{"compound": "RhCo3", "space_group": "Cmmm, #65", "method": "RPBE", "cell volume per atom [Å³ per atom]": 12.2}
{"compound": "aluminate sodalite Cd4Al6O12S", "method": "AM05", "enthalpy of formation [eV/atom]": -2.30}
{"compound": "Sn2Pt3S2Se8", "space_group": "P-3m1, #164", "method": "DFT-LDA", "remark": "doubtful: it includes the strain energy of another functional's geometry", "enthalpy of formation [eV/atom]": -0.41}
{"compound": "Mg2GeSiO6", "space_group": "R3", "method": "r²SCAN+rVV10", "directionally averaged hole effective mass (harmonic mean) [m_0]": 2.167}